{"compound": "Mn2V3O8", "space_group": "Pca21", "method": "r²SCAN+U", "highest magnetic moment on any atom [μ_B]": 4.10, "μ0M [T]": 1.05, "E(lowest non-FM order) − E(FM) [meV per magnetic atom]": 1}
{"compound": "DyTiGe", "space_group": "P4/nmm", "method": "r²SCAN", "remark": "4f moments left out", "magnetization M [μB/atom]": 0.16}
{"compound": "α-Mn2SiO4", "system": "(100)-oriented surface", "method": "r²SCAN", "valence band maximum below the vacuum level [eV]": 4.16}
{"compound": "Sc3Te", "space_group": "Cmcm", "method": "r²SCAN", "density [g/cc]": 4.59, "E_compound − E_competing phases [meV/atom]": 20, "cohesive energy [eV/atom]": 4.27, "density of states at the Fermi level [per eV per atom]": 0.73}
{"compound": "SrAu2O4", "space_group": "I41/a", "system": "(110)-oriented surface", "method": "r²SCAN", "surface energy per unit area [J/m2]": 1.43}
{"compound": "Pb16Zr15WO48", "space_group": "P1", "system": "(101) surface", "method": "r²SCAN", "surface energy per unit area [J/m2]": 1.16}
{"compound": "HfIn", "space_group": "P4/mmm", "system": "(110)-oriented surface", "method": "r²SCAN+rVV10", "vacuum work function [eV]": 4.04}
{"compound": "Zr2MoSi2", "space_group": "P4/mbm", "method": "r²SCAN", "volume per atom [Å³/atom]": 17.1}
{"compound": "ZnIn2SnP4", "space_group": "I-42m", "method": "G0W0@r²SCAN", "calculated G₀W₀ quasiparticle band gap [eV]": 1.53}
{"compound": "Ca2ZnGa3", "space_group": "Cm", "method": "r²SCAN", "G [GPa]": 42, "elastic modulus (E) [GPa]": 102}
{"compound": "Pt5Cu3", "space_group": "R-3m", "method": "r²SCAN", "density [g/cc]": 17.21, "E_compound − E_competing phases [meV/atom]": 2, "cohesive energy [eV/atom]": 5.16, "density of states at the Fermi level [per eV per atom]": 0.51}
{"compound": "Ba7SrCu16O16", "space_group": "I-42m", "method": "r²SCANh", "ΔHf [eV/atom]": -1.52}
{"compound": "P4O6", "space_group": "P21/m", "method": "r²SCAN+rVV10", "density [g/cc]": 2.46, "E_compound − E_competing phases [meV/atom]": 183, "cohesive energy [eV/atom]": 4.75, "observed": "density = 2.135 g/cm³ (monoclinic), cohesive energy = 4393.7 kJ/mol (enthalpy of atomisation at 298.15 K)"}
{"compound": "Ag5Ga2", "space_group": "C2/c", "system": "(31-2) surface", "method": "r²SCAN", "vacuum work function [eV]": 4.39}
{"compound": "La3Ni3Si7", "space_group": "Amm2", "system": "(106)-oriented surface, non-spin-polarized", "method": "r²SCAN", "surface energy per unit area [J/m2]": 1.38}
{"compound": "Hf3Ni5", "space_group": "Cmcm", "method": "r²SCAN", "density [g/cc]": 11.98, "E_compound − E_competing phases [meV/atom]": 40, "cohesive energy [eV/atom]": 5.75, "density of states at the Fermi level [per eV per atom]": 0.63}
{"compound": "LaGd7Ga8O24", "space_group": "Cm", "method": "r²SCAN", "volume per atom [Å³/atom]": 11.3}
{"compound": "cementite-type Pd3P", "method": "r²SCAN", "magnetization M [μB/atom]": 0.00}
{"compound": "As2Se3", "space_group": "R-3m", "method": "r²SCAN+D4", "G [GPa]": 24, "elastic modulus (E) [GPa]": 60, "observed": "As2Se3 (amorphous): shear modulus = 7 GPa, Young's modulus = 17.39 GPa"}
{"compound": "Cs3Mn2Br7", "space_group": "I4/mmm", "method": "r²SCAN+rVV10", "calculated energy band gap [eV]": 3.45}
{"compound": "LaZn3As3", "space_group": "Pnma", "method": "r²SCAN+rVV10", "magnetization M [μB/atom]": 0.00}
{"compound": "ordered Hf2.5Zr0.5N2", "space_group": "C2/m", "system": "(001)-oriented surface", "method": "r²SCAN", "surface energy per unit area [J/m2]": 2.36}
{"compound": "Pd2InO4", "space_group": "I41/a", "method": "r²SCAN", "G [GPa]": 69, "elastic modulus (E) [GPa]": 182}
{"compound": "In2GeSe", "space_group": "I-42d", "method": "DD-RSH-CAM with spin-orbit coupling", "calculated lowest direct band-to-band transition energy minus band gap in DD-RSH-CAM [eV]": 0.00}